[a collision-limit estimate on ωB97M(2)//PBE0-D3(BJ)] the gas-phase reaction ReMe(CO)5 → Re(CO)5 + Me (remark: not checked against measurements): upper-bound log10 k(p→∞) at 200 °C, with k in s⁻¹ = -9.1, upper-bound log10 k(p→∞) at 300 °C, with k in s⁻¹ = -4.3, upper-bound log10 k(p→∞) at 400 °C, with k in s⁻¹ = -1.0
[a collision-limit estimate on ωB97M-V//PBE0-D3(BJ)] the gas-phase reaction Sn(CH2Ph)Cl3 → SnCl3 + CH2Ph (remark: not checked against measurements): upper-bound log10 k(p→∞) at 200 °C, with k in s⁻¹ = -6.3, upper-bound log10 k(p→∞) at 300 °C, with k in s⁻¹ = -1.7, upper-bound log10 k(p→∞) at 400 °C, with k in s⁻¹ = 1.5
[a collision-limit estimate on CCSD(T)//PBE0-D3(BJ)] the gas-phase reaction [Y(NCO)3]2 → 2 Y(NCO)3 (remark: not checked against measurements; the dimer is a loose pair): upper-bound log10 k(p→∞) at 200 °C, with k in s⁻¹ = -8.8, upper-bound log10 k(p→∞) at 300 °C, with k in s⁻¹ = -4.0, upper-bound log10 k(p→∞) at 400 °C, with k in s⁻¹ = -0.6
[a collision-limit estimate on ωB97M-V//PBE0-D3(BJ)] gas-phase reaction GeCl3(NC4H8) → GeCl3 + NC4H8, NC4H8: pyrrolidino (remark: not checked against measurements): upper-bound log10 k(p→∞) at 200 °C, with k in s⁻¹ = -12.5, upper-bound log10 k(p→∞) at 300 °C, with k in s⁻¹ = -6.8, upper-bound log10 k(p→∞) at 400 °C, with k in s⁻¹ = -2.8
[a collision-limit estimate on ωB97M-V//PBE0-D3(BJ)] gas-phase reaction WO2Me2 → WO2Me + Me (remark: not checked against measurements): upper-bound log10 k(p→∞) at 200 °C, with k in s⁻¹ = -19.2, upper-bound log10 k(p→∞) at 300 °C, with k in s⁻¹ = -12.6, upper-bound log10 k(p→∞) at 400 °C, with k in s⁻¹ = -8.0
[a collision-limit estimate on ωB97M(2)//PBE0-D3(BJ)] gas-phase reaction ScCp2(iBu) → ScCp2 + iBu (remark: not checked against measurements): upper-bound log10 k(p→∞) at 200 °C, with k in s⁻¹ = -7.6, upper-bound log10 k(p→∞) at 300 °C, with k in s⁻¹ = -2.6, upper-bound log10 k(p→∞) at 400 °C, with k in s⁻¹ = 1.0
[a collision-limit estimate on ωB97M-V//PBE0-D3(BJ)] gas-phase reaction SiH3(NSi2H6) → SiH3 + NSi2H6, NSi2H6: disilylamido (remark: not checked against measurements): upper-bound log10 k(p→∞) at 200 °C, with k in s⁻¹ = -31.3, upper-bound log10 k(p→∞) at 300 °C, with k in s⁻¹ = -22.5, upper-bound log10 k(p→∞) at 400 °C, with k in s⁻¹ = -16.3
[a collision-limit estimate on r²SCAN-D4//PBE0-D3(BJ)] gas-phase reaction SnH3(OEt) → SnH3 + OEt (remark: not checked against measurements): upper-bound log10 k(p→∞) at 200 °C, with k in s⁻¹ = -13.9, upper-bound log10 k(p→∞) at 300 °C, with k in s⁻¹ = -8.2, upper-bound log10 k(p→∞) at 400 °C, with k in s⁻¹ = -4.2
[a collision-limit estimate on CCSD(T)//PBE0-D3(BJ)] gas-phase reaction W(C6H6)(CO)3 → W(CO)3 + C6H6 (remark: not checked against measurements): upper-bound log10 k(p→∞) at 200 °C, with k in s⁻¹ = -17.9, upper-bound log10 k(p→∞) at 300 °C, with k in s⁻¹ = -11.5, upper-bound log10 k(p→∞) at 400 °C, with k in s⁻¹ = -7.1
[a collision-limit estimate on ωB97M(2)//PBE0-D3(BJ)] the gas-phase reaction Mo(NH2)5 → Mo(NH2)4 + NH2 (remark: not checked against measurements): upper-bound log10 k(p→∞) at 200 °C, with k in s⁻¹ = -11.3, upper-bound log10 k(p→∞) at 300 °C, with k in s⁻¹ = -6.4, upper-bound log10 k(p→∞) at 400 °C, with k in s⁻¹ = -3.1
[a collision-limit estimate on CCSD(T)//PBE0-D3(BJ)] gas-phase reaction Ge(SiCl3)Cl3 → GeCl3 + SiCl3 (remark: not checked against measurements): upper-bound log10 k(p→∞) at 200 °C, with k in s⁻¹ = -12.6, upper-bound log10 k(p→∞) at 300 °C, with k in s⁻¹ = -6.9, upper-bound log10 k(p→∞) at 400 °C, with k in s⁻¹ = -2.9
[a collision-limit estimate on ωB97M(2)//PBE0-D3(BJ)] gas-phase reaction Cu(hfac)2(NCMe) → Cu(hfac)2 + MeCN, NCMe: acetonitrile, hfac: hexafluoroacetylacetonato (remark: not checked against measurements; at the collision or kT/h limit): upper-bound log10 k(p→∞) at 300 °C, with k in s⁻¹ = 13.1
[a collision-limit estimate on CCSD(T)//PBE0-D3(BJ)] the gas-phase reaction InCl2(hmds) → InCl2 + hmds, hmds: bis(trimethylsilyl)amido (remark: not checked against measurements): upper-bound log10 k(p→∞) at 200 °C, with k in s⁻¹ = -16.1, upper-bound log10 k(p→∞) at 300 °C, with k in s⁻¹ = -9.7, upper-bound log10 k(p→∞) at 400 °C, with k in s⁻¹ = -5.1
[a collision-limit estimate on CCSD(T)//PBE0-D3(BJ)] gas-phase reaction Ge(nPr)Cl3 → GeCl3 + nPr (remark: not checked against measurements): upper-bound log10 k(p→∞) at 200 °C, with k in s⁻¹ = -16.5, upper-bound log10 k(p→∞) at 300 °C, with k in s⁻¹ = -10.1, upper-bound log10 k(p→∞) at 400 °C, with k in s⁻¹ = -5.6
[a collision-limit estimate on PBE0-D3(BJ)] gas-phase reaction Hf(vinyl)(OMe)3 → Hf(OMe)3 + vinyl (remark: not checked against measurements): upper-bound log10 k(p→∞) at 200 °C, with k in s⁻¹ = -17.3, upper-bound log10 k(p→∞) at 300 °C, with k in s⁻¹ = -10.7, upper-bound log10 k(p→∞) at 400 °C, with k in s⁻¹ = -6.0
[a collision-limit estimate on CCSD(T)//PBE0-D3(BJ)] gas-phase reaction Ti(NMe2)3(dmae) → Ti(NMe2)3 + dmae, dmae: 2-dimethylaminoethoxo (remark: not checked against measurements): upper-bound log10 k(p→∞) at 200 °C, with k in s⁻¹ = -30.9, upper-bound log10 k(p→∞) at 300 °C, with k in s⁻¹ = -21.8, upper-bound log10 k(p→∞) at 400 °C, with k in s⁻¹ = -15.4
[a collision-limit estimate on CCSD(T)//PBE0-D3(BJ)] gas-phase reaction NbEtCl4 → NbCl4 + Et (remark: not checked against measurements): upper-bound log10 k(p→∞) at 200 °C, with k in s⁻¹ = 2.0, upper-bound log10 k(p→∞) at 300 °C, with k in s⁻¹ = 5.1, upper-bound log10 k(p→∞) at 400 °C, with k in s⁻¹ = 7.2
[a collision-limit estimate on ωB97M(2)//PBE0-D3(BJ)] gas-phase reaction GaEt3(thf) → GaEt3 + THF, thf: tetrahydrofuran (remark: not checked against measurements): upper-bound log10 k(p→∞) at 200 °C, with k in s⁻¹ = 11.7, upper-bound log10 k(p→∞) at 300 °C, with k in s⁻¹ = 12.9
[a collision-limit estimate on PBE0-D3(BJ)] gas-phase reaction [BH2(NEt2)]2 → 2 BH2(NEt2) (remark: not checked against measurements): upper-bound log10 k(p→∞) at 200 °C, with k in s⁻¹ = 11.2, upper-bound log10 k(p→∞) at 300 °C, with k in s⁻¹ = 12.9
[a collision-limit estimate on r²SCAN-D4//PBE0-D3(BJ)] gas-phase reaction [LuCl3]2 → 2 LuCl3 (remark: not checked against measurements): upper-bound log10 k(p→∞) at 200 °C, with k in s⁻¹ = -6.2, upper-bound log10 k(p→∞) at 300 °C, with k in s⁻¹ = -1.9, upper-bound log10 k(p→∞) at 400 °C, with k in s⁻¹ = 1.2
[a collision-limit estimate on r²SCAN-D4//PBE0-D3(BJ)] gas-phase reaction SiH3F → SiH2F + H (remark: not checked against measurements): upper-bound log10 k(p→∞) at 200 °C, with k in s⁻¹ = -24.1, upper-bound log10 k(p→∞) at 300 °C, with k in s⁻¹ = -16.8, upper-bound log10 k(p→∞) at 400 °C, with k in s⁻¹ = -11.8
[a collision-limit estimate on ωB97M-V//PBE0-D3(BJ)] gas-phase reaction W(OMe)5 → W(OMe)4 + OMe (remark: not checked against measurements): upper-bound log10 k(p→∞) at 200 °C, with k in s⁻¹ = -15.2, upper-bound log10 k(p→∞) at 300 °C, with k in s⁻¹ = -9.4, upper-bound log10 k(p→∞) at 400 °C, with k in s⁻¹ = -5.3
[a collision-limit estimate on ωB97M(2)//PBE0-D3(BJ)] gas-phase reaction MnCp2 → MnCp + Cp (remark: not checked against measurements; a ground state's spin is unsure): upper-bound log10 k(p→∞) at 200 °C, with k in s⁻¹ = -14.4, upper-bound log10 k(p→∞) at 300 °C, with k in s⁻¹ = -8.7, upper-bound log10 k(p→∞) at 400 °C, with k in s⁻¹ = -4.7
[a collision-limit estimate on CCSD(T)//PBE0-D3(BJ)] gas-phase reaction Fe(CO)4(N2) → Fe(CO)4 + N2 (remark: not checked against measurements; a ground state's spin is unsure; the program warned about an electronic state; a large T1 diagnostic): upper-bound log10 k(p→∞) at 200 °C, with k in s⁻¹ = 9.7, upper-bound log10 k(p→∞) at 300 °C, with k in s⁻¹ = 11.2, upper-bound log10 k(p→∞) at 400 °C, with k in s⁻¹ = 12.3
[a collision-limit estimate on PBE0-D3(BJ)] gas-phase reaction [AlH2(SH)]2 → 2 AlH2(SH) (remark: not checked against measurements): upper-bound log10 k(p→∞) at 200 °C, with k in s⁻¹ = 0.6, upper-bound log10 k(p→∞) at 300 °C, with k in s⁻¹ = 3.8, upper-bound log10 k(p→∞) at 400 °C, with k in s⁻¹ = 6.0
[a collision-limit estimate on PBE0-D3(BJ)] the gas-phase reaction ZnMe(nBu) → ZnMe + nBu (remark: not checked against measurements): upper-bound log10 k(p→∞) at 200 °C, with k in s⁻¹ = -11.5, upper-bound log10 k(p→∞) at 300 °C, with k in s⁻¹ = -6.3, upper-bound log10 k(p→∞) at 400 °C, with k in s⁻¹ = -2.6
[a collision-limit estimate on CCSD(T)//PBE0-D3(BJ)] gas-phase reaction SbCl3(NH2Me) → SbCl3 + MeNH2 (remark: not checked against measurements): upper-bound log10 k(p→∞) at 200 °C, with k in s⁻¹ = 12.0, upper-bound log10 k(p→∞) at 300 °C, with k in s⁻¹ = 13.0
[a collision-limit estimate on PBE0-D3(BJ)] the gas-phase reaction In(iPr-amd) → In + iPr-amd, iPr-amd: N,N'-diisopropylacetamidinato (remark: not checked against measurements; spin-orbit coupling is treated only roughly): upper-bound log10 k(p→∞) at 200 °C, with k in s⁻¹ = -17.3, upper-bound log10 k(p→∞) at 300 °C, with k in s⁻¹ = -11.4, upper-bound log10 k(p→∞) at 400 °C, with k in s⁻¹ = -7.2
[a collision-limit estimate on ωB97M-V//PBE0-D3(BJ)] gas-phase reaction AsMe2(NH2) → AsMe2 + NH2 (remark: not checked against measurements): upper-bound log10 k(p→∞) at 200 °C, with k in s⁻¹ = -13.7, upper-bound log10 k(p→∞) at 300 °C, with k in s⁻¹ = -8.2, upper-bound log10 k(p→∞) at 400 °C, with k in s⁻¹ = -4.3
[a collision-limit estimate on ωB97M-V//PBE0-D3(BJ)] gas-phase reaction AlMe3(py) → AlMe3 + pyridine, py: pyridine (remark: not checked against measurements): upper-bound log10 k(p→∞) at 200 °C, with k in s⁻¹ = 6.6, upper-bound log10 k(p→∞) at 300 °C, with k in s⁻¹ = 8.6, upper-bound log10 k(p→∞) at 400 °C, with k in s⁻¹ = 10.0
[a collision-limit estimate on PBE0-D3(BJ)] gas-phase reaction TaF3(OH)2 → TaF3(OH) + OH (remark: not checked against measurements): upper-bound log10 k(p→∞) at 200 °C, with k in s⁻¹ = -33.0, upper-bound log10 k(p→∞) at 300 °C, with k in s⁻¹ = -24.0, upper-bound log10 k(p→∞) at 400 °C, with k in s⁻¹ = -17.8
[a collision-limit estimate on CCSD(T)//PBE0-D3(BJ)] the gas-phase reaction SnF4(py) → SnF4 + pyridine, py: pyridine (remark: not checked against measurements): upper-bound log10 k(p→∞) at 200 °C, with k in s⁻¹ = 4.0, upper-bound log10 k(p→∞) at 300 °C, with k in s⁻¹ = 6.5, upper-bound log10 k(p→∞) at 400 °C, with k in s⁻¹ = 8.2